DFT results

Formula & Space group & System & Theory & Remark & Result \\
\hline
Ni5CuGe2 & Pbam, orthorhombic & neutral Ni_Cu center, 32-atom supercell, referenced to the pure elements & r²SCAN & - & defect formation energy -0.40 eV \\
ordered Mg0.625Zn0.375 & P6_3/mcm, hexagonal & neutral H_i center, 32-atom supercell, referenced to the pure elements & r2SCAN-L & doubtful: it includes the strain energy of another functional's geometry & defect formation energy 0.25 eV \\
Ti2Co(1 0 0) surface & I4/mcm, tetragonal & 8.7-Å-thick slab & r²SCAN & - & density of states within about 0.2 eV of the Fermi level 1.043 states/eV per atom \\
CsErS2 & R-3m & - & PBEsol+SOC & - & largest spin moment on one atom 2.603 μB; largest orbital moment on one atom, in size 3.982 μB \\
Ti & C2/m, monoclinic & Ta_Ti center (site 1 of 2), substitution level 1/36 & OFR2 & - & density of states within about 0.4 eV of the Fermi level 1.365 states/eV per atom \\
VCr5W2 & C2 & - & SevenNet-l3i5 (machine-learned potential) & - & bulk modulus 252 GPa \\
La2IrPd & P4/mmm, tetragonal & - & PET-OMAD-S (machine-learned potential) & without LO-TO splitting & top optical phonon 140 cm-1 \\
TiTa4Mn5 & P4/mmm, tetragonal & - & GGA-PBEsol & - & volume 13.6 Å³/atom \\
D88 Zr5Si3 & - & Bi_Zr center (8-fold site), substitution level 1/20 & AM05 & doubtful: it includes the strain energy of another functional's geometry & substitution energy 3.09 eV \\
Pd8Ga2Ge & Immm & (010) surface, 10.5 Å film & r²SCAN & - & work function 4.81 eV \\
K2LiNiF6 & Fm-3m & Sr substituting for K, 1 in 6 & r²SCAN & - & density of states within about 0.4 eV of the Fermi level 0.155 states/eV per atom; spin polarisation near the Fermi level -58.68 %; net spin moment of the cell 6 μB; largest spin moment on one atom 2.068 μB \\
Cu7Zn & Fm-3m & neutral Cu vacancy (next to 12 Cu), 32-atom cell, Cu-rich & HSE & doubtful: it includes the strain energy of another functional's geometry & defect formation energy 0.92 eV \\
RhCu7 & Fm-3m, cubic & neutral Rh_Cu center (next to 12 Cu), supercell size: 32 atoms & SOGGA & - & density of states within about 0.4 eV of the Fermi level 0.627 states/eV per atom \\
Ag3BrI2(0 1 0) surface & Imm2, orthorhombic & 6.7-Å-thick slab & HSE & doubtful & calculated band gap 3.11 eV \\
Ir3PtGa4(1 1 0) surface & P4/mmm, tetragonal & 6.2-Å-thick slab & HISS & - & density of states within about 0.2 eV of the Fermi level 0.503 states/eV per atom \\
Sc4AgCu2Zn & R-3m, rhombohedral & neutral Zn_Ag center, supercell size: 32 atoms & r²SCAN & - & density of states within about 0.4 eV of the Fermi level 0.745 states/eV per atom \\